crystal; symmetry; case; functional; remark; result
AuAl2; Fm-3m; N migration by the interstitial mechanism; r2SCAN+rVV10 on rescaled r2SCAN geometries; not checked against measurements; "migration barrier for 3D diffusion without ZPE correction 0.41 eV; Em for 3D diffusion (incl. r2SCAN ZPE) 0.39 eV"
decomposition of Al(CH₃)* to Al* + CH₃* over W(110); -; -; harmonic transition-state theory on r2SCAN+rVV10//rev-vdW-DF2; "the same calculation in rev-vdW-DF2 missed its lab check on barriers; no saddle, as the path falls straight to the products"; "log10 kf(200 °C) in s⁻¹ 4.3; log10 kf(300 °C) in s⁻¹ 5.5; log10 kf(400 °C) in s⁻¹ 6.3; 300 °C reverse rate constant per site at unit coverages, log10(k/s⁻¹) 5.4"
low-density a-InGaZnO₄ (ρ = 5.24 g/cm³); -; In atom (bonded to 5 O at 2.04 to 2.42 Å), defect-free, quenched sample 1; r2SCAN with semicore states; "such values missed their lab check, which had only other elements; a learned potential made the glass"; ¹¹⁵In NQCC (C_Q) 232 MHz
methylated amorphous SiO2 (a model of SiOCH), with 2.8 Si-CH3 and 1.4 OH per nm², carrying the product of O-H* + Ru(cymene)(chd) → O-Ru(cymene)(chd·H)*; -; reaction Ru(cymene)(chd·H)* + H2 → RuH(cymene)* + chd·H2, 1.45 nm² cell, gas at 10 Pa; transition-state theory on optB88-vdW//r2SCAN+rVV10; "not checked against measurements; a higher saddle may lie on the way; a lower path may exist; one patch of a glass that a learned potential made; the slab may have a lower form"; "log10 of the net rate per site in s⁻¹ at 150 °C, for this reaction in the absence of competing ones -4.2; log10 of the net rate per site in s⁻¹ at 250 °C, for this reaction in the absence of competing ones -2.7; log10 of the net rate per site in s⁻¹ at 350 °C, for this reaction in the absence of competing ones -1.6; log10 of the net rate per site in s⁻¹ at 450 °C, for this reaction in the absence of competing ones -0.9"
TiO₂:Al (rutile, 2 Al_Ti + 1 V_O in 8 f.u.); -; lowest arrangement found, (110) film clamped to the lattice of IrO2, space group Cm; r2SCAN+rVV10; not checked against measurements; "CN_eff(Ti) 4.8; maximum Ti displacement from the ideal position 0.43 angstrom; maximum O displacement from the ideal position 0.29 angstrom"
initially bare bixbyite In2O3(111), after replacing 0.6 O per nm² by S; -; reaction O(surface) + H2S(g) → S(surface) + H2O(g), 1.78 nm² cell; RPA@PBEsol//r2SCAN+rVV10; not checked against measurements; ΔEr averaged over coverage from 0 to this value -1.34 eV
3C-silicon carbide; F4̄3m; vacancy on the Si sublattice (VSi), 3C polytype, charge +1, spin 1/2, about C2v symmetry, nucleus: Si with 4 C at 1.87 to 1.90 Å, 3.72 Å from the atom with the most spin, mean of 2 alike; r2SCAN on HSE06 geometries; "a lower, rearranged state exists; the state is in doubt; may be spin-contaminated"; spin density integrated over the atom's Voronoi cell -0.001 electrons
amorphous HfO2 with 6.7 OH per nm²; -; "reaction C3H9OSi* + H* → C3H10OSi at a full inhibitor layer of methoxytrimethylsilane (bound by SiMe3(OMe) + H* → SiC3H9* + CH4O; 2.5 per nm²), 1.19 nm² cell"; transition-state theory on HSE06-D3(BJ)//r2SCAN+rVV10; "r2SCAN+rVV10 missed its lab check on layers' densities and losses; one patch of a glass that a learned potential made"; "activation energy of the forward reaction from the local Arrhenius slope at 250 °C 0.70 eV; 250 °C rate constant in the forward direction, as log10(k/s⁻¹) 5.7; Arrhenius activation energy for desorption of the gaseous product at 250 °C 1.45 eV; log10 k_des (k_des in s⁻¹) for the gaseous product at 250 °C 4.4"
orthorhombic ordered Hf₀.₅Zr₀.₅O₂; Cmmm; substitutional Gd impurity at the Zr site (GdZr); hybrid DFT (HSE06); "a lower state may be missing; the host's gap may be too narrow; not checked against measurements; 4f levels left out"; "charge-state transition level (-1/+1) referenced to the VBM 0.34 eV; charge-state transition level (-1/+1) under the CBM 4.98 eV"
Ag segregated to the coincidence interface between Cu(001) and TiN(001); -; one solute atom per 0.83 nm², matched at 13:9 surface cells, rotated by 33.7°, TiN strained by 1.5% and 1.5%; DFT (r2SCAN); "not checked against measurements; an idealized interface, with no sites tried inside the TiN"; solute binding energy at the most stable site relative to a substitutional site in bulk Cu, negative if bound -0.59 eV
silicon-I; -; complex formed by interstitial Li and the vacancy (Liᵢ–V_Si), net spin 2 μB at charge -1 and 1 μB at charge -2; DD-r2SCAN; the spin is unsure; "mass-weighted displacement ΔQ between charge states -1 and -2 1.69 amu^½ Å; max. atomic displacement, -1/-2 0.22 angstrom"
C_i near the SiO₂/4H-SiC interface, polar (0001) and (000-1) faces; -; 1.0 Å into the amorphous SiO2 from interface 1, the Si face, (0001), of 4H-SiC against SiO2, bonded to 1 H + 1 O + 1 Si at charge +2, bonded to 1 O + 3 Si at charge -2, Fermi level at the VBM of 4H-SiC, against graphite; hybrid DFT (HSE06); "one site in one model; includes a wider rearrangement of the stack; not checked against measurements"; E_f (q = -1) 7.25 eV